Calculated properties

## Fe6PbSi (space group P4/mmm)
PET-OMat-S (machine-learned potential) results
isotropic shear modulus μ (Hill approximation): 49.77 GPa
Young's modulus (Voigt–Reuss–Hill average): 130.3 GPa
elastic modulus C11: 206.7 GPa
elastic modulus C12: 44.97 GPa
elastic modulus C13: 104.2 GPa
elastic modulus C33: 117.2 GPa

## tetragonal ZnCdGeSiAs4 (space group I-4, No. 82)
MACE-MPA-0 (machine-learned potential) results
isotropic shear modulus μ (Hill approximation): 19.93 GPa
Young's modulus (Voigt–Reuss–Hill average): 53.64 GPa
maximum phonon frequency at Γ (simulation cell): 338.5 cm-1
energy of mixing ΔE_mix (reference states: Zn2GeSiAs4 and Cd2GeSiAs4, both in space group I-42m): 4.754 meV per atom
Hill-averaged Poisson ratio: 0.345
longitudinal wave velocity of the polycrystalline aggregate: 4.144 km s⁻¹

## orthorhombic Zr2Ti2Pd3PtSi4 (space group Fmm2, No. 42)
PET-OMat-S (machine-learned potential) results
isotropic shear modulus μ (Hill approximation): 61.24 GPa
Young's modulus (Voigt–Reuss–Hill average): 160.2 GPa
maximum phonon frequency at Γ (simulation cell): 327.7 cm-1
energy of mixing ΔE_mix (reference states: ZrTiPt2Si2 and ZrTiPd2Si2, both in space group P-4m2): 2.032 meV per atom
Hill-averaged Poisson ratio: 0.308
longitudinal wave velocity of the polycrystalline aggregate: 5.624 km s⁻¹

## orthorhombic Zn2CdTe3 (space group Cmc21, No. 36)
PET-MAD-S 1.6+D3(BJ) (machine-learned potential) results
isotropic shear modulus μ (Hill approximation): 19.06 GPa
Young's modulus (Voigt–Reuss–Hill average): 50.23 GPa
Hill-averaged Poisson ratio: 0.318
longitudinal wave velocity of the polycrystalline aggregate: 3.513 km s⁻¹
isotropic aggregate V_S: 1.816 km s⁻¹
Debye temperature (elastic): 194.9 K

## trigonal GaAl3B2As6 (space group P3m1, No. 156)
PBEsol results
isotropic shear modulus μ (Hill approximation): 48.25 GPa
Young's modulus (Voigt–Reuss–Hill average): 121.3 GPa
elastic modulus C11: 147.1 GPa
elastic modulus C12: 46.87 GPa
elastic modulus C13: 43.02 GPa

## hexagonal TiCo5 (space group P-62m, No. 189)
EAM (force field) results
isotropic shear modulus μ (Hill approximation): 55.06 GPa
Young's modulus (Voigt–Reuss–Hill average): 148.8 GPa
elastic modulus C11: 232.8 GPa
elastic modulus C12: 145.6 GPa
elastic modulus C13: 113.6 GPa
elastic modulus C33: 294.8 GPa

## tetragonal KLiZnTe2 (space group I-4m2, No. 119)
PET-OMAD-S (machine-learned potential) results
isotropic shear modulus μ (Hill approximation): 10.80 GPa
Young's modulus (Voigt–Reuss–Hill average): 27.93 GPa
elastic modulus C11: 54.30 GPa
elastic modulus C12: 7.02 GPa
elastic modulus C13: 11.64 GPa
elastic modulus C33: 35.86 GPa

## monoclinic Ag3In2GaO6 (space group C2/m, No. 12)
PBEsol results
isotropic shear modulus μ (Hill approximation): 36.71 GPa
Young's modulus (Voigt–Reuss–Hill average): 100.8 GPa
maximum phonon frequency at Γ (simulation cell): 618.7 cm-1
energy of mixing ΔE_mix (reference states: AgInO2 and AgGaO2, both in space group R-3m): 11.92 meV per atom
Hill-averaged Poisson ratio: 0.373
longitudinal wave velocity of the polycrystalline aggregate: 4.999 km s⁻¹

## trigonal Zr2Sn3S7Se3 (space group P3m1, No. 156)
rVV10 results
isotropic shear modulus μ (Hill approximation): 21.03 GPa
Young's modulus (Voigt–Reuss–Hill average): 52.98 GPa
elastic modulus C11: 113.8 GPa
elastic modulus C12: 30.33 GPa
elastic modulus C13: 15.28 GPa

## trigonal BaInSnH (space group P3m1, No. 156)
PET-OMAD-S (machine-learned potential) results
isotropic shear modulus μ (Hill approximation): 22.94 GPa
Young's modulus (Voigt–Reuss–Hill average): 56.95 GPa
elastic modulus C11: 87.24 GPa
elastic modulus C12: 29.27 GPa
elastic modulus C13: 22.20 GPa
elastic modulus C33: 38.29 GPa

## monoclinic Ti7MnGe4 (space group C2/m, No. 12)
PET-OMat-S (machine-learned potential) results
isotropic shear modulus μ (Hill approximation): 57.28 GPa
Young's modulus (Voigt–Reuss–Hill average): 151.3 GPa
maximum phonon frequency at Γ (simulation cell): 353.6 cm-1
Hill-averaged Poisson ratio: 0.321
longitudinal wave velocity of the polycrystalline aggregate: 6.012 km s⁻¹
isotropic aggregate V_S: 3.087 km s⁻¹

## orthorhombic Ni2AgAl3 (space group Cmmm, No. 65)
MACE-MPA-0 (machine-learned potential) results
isotropic shear modulus μ (Hill approximation): 33.74 GPa
Young's modulus (Voigt–Reuss–Hill average): 93.49 GPa
Hill-averaged Poisson ratio: 0.386
longitudinal wave velocity of the polycrystalline aggregate: 5.365 km s⁻¹
isotropic aggregate V_S: 2.316 km s⁻¹
Debye temperature (elastic): 327.4 K